Calculated properties

Formula, Symmetry, System, Theory, Remark, Surface energy [J/m²]
WMo2Ru3, P-6m2, "(11-20) surface, 8.2 Å film", GAM, doubtful: it includes the strain energy of another functional's geometry, 3.09
Pt3Ni4, Immm, "(010) surface, 5.4 Å film", MACE-MPA-0 (machine-learned potential), -, 2.08
Mg2AgInSe4(010) surface, "Cm, #8", d_slab = 8.5 Å, PET-OMAD-S (machine-learned potential), -, 0.36
Y3ZnN(100) surface, "Cmcm, #63", d_slab = 5.3 Å, LDA, doubtful: it includes the strain energy of another functional's geometry, 1.54
BaPtTe, P63/mmc, "(11-20) surface, 4.6 Å film", PBEsol, -, 0.47
YAu4(001) surface, "C2/m, #12", d_slab = 9.4 Å, HSE06, doubtful: it includes the strain energy of another functional's geometry, 1.11
Y3CoTe, P21/m, "(010) surface, 3.9 Å film", HISS+SOC, doubtful: it includes the strain energy of another functional's geometry, 0.99
MgAcReO6(11-20) surface, "P312, #149", d_slab = 10.5 Å, PBEsol, -, 0.98
ZrCoSi3(100) surface, "Cmmm, #65", d_slab = 5.7 Å, PBEsol, -, 2.10
Ag2AsS3(010) surface, "Imm2, #44", d_slab = 17.1 Å, PET-OMAD-S (machine-learned potential), -, 0.21
ilmenite NiTiO3(11-20) surface, -, d_slab = 5.0 Å, r2SCAN, not the ground state, 1.52
ScZr4Ru5(110) surface, "P4/mmm, #123", d_slab = 4.6 Å, PET-MAD-S 1.6 (machine-learned potential), -, 2.24
SrAg2Te2(11-20) surface, "P-3m1, #164", d_slab = 9.3 Å, HISS, doubtful: it includes the strain energy of another functional's geometry, 0.38
Cs2TaBr6, Fm-3m, "(110) surface, 15.1 Å film", MACE-MPA-0 (machine-learned potential), -, 0.08
CdS(110) surface, "P4_2/mnm, #136", d_slab = 7.5 Å, r2SCAN, -, 1.20
MgNbCo2, Fm-3m, "(110) surface, 4.2 Å film", PBEsol, -, 1.86